formula & space group & system & functional & remark & result \\
\hline
trigonal GeHfS$_{2}$Te$_{2}$ & P-3m1, #164 & - & BEEF-vdW & - & calculated energy gap 0.00 eV \\
CS2 & Pa-3 & +1.6% biaxial strain in the (001) plane & SOGGA11-X & - & calculated minimum direct band gap 6.163 eV \\
tetragonal Rh$_{4}$TiMg$_{3}$ & P4/mmm, #123 & +2.4% uniaxial strain along [001] & r2SCAN meta-GGA & doubtful & E(ε) − E(0) 3.187 meV/atom \\
hexagonal Zn$_{3}$Ta & P-6m2, #187 & - & r2SCAN meta-GGA & - & density of states within about 0.2 eV of the Fermi energy 0.482 states/eV per atom; average Fermi velocity 5.425 10⁵ m/s; arithmetic mean of the Voigt and Reuss shear moduli 43.04 GPa; Young's modulus (Voigt–Reuss–Hill average) 115.3 GPa; c$_{11}$ 162.8 GPa; c$_{12}$ 119.9 GPa \\
monoclinic Sc$_{2}$YLa$_{3}$O$_{6}$ & C2/m, #12 & -0.5% uniaxial strain along [001] & GGA-PBEsol & - & calculated energy gap 0.00 eV \\
tetragonal AlIn$_{2}$N$_{3}$ & I4/mmm, #139 & - & r2SCAN-L & - & calculated energy gap 1.05 eV \\
orthorhombic Al$_{2}$Cu$_{2}$AgRh$_{3}$ & Pmmm, #47 & +1.6% uniaxial strain along [010], other dimensions held & r2SCAN meta-GGA & - & mean NN distance 2.551 Å; distance from rhodium to the closest atom in its first coordination shell 2.520 Å; maximum distance from Rh to its first-shell neighbors 2.664 Å \\
monoclinic InCdRbI$_{4}$Br$_{2}$ & C2, #5 & +1.5% biaxial strain in the (001) plane & vdW-DF2 & doubtful: it relaxed to a cell whose proportions differ from the given one's by over 8% & volume 45.1 A^3/atom \\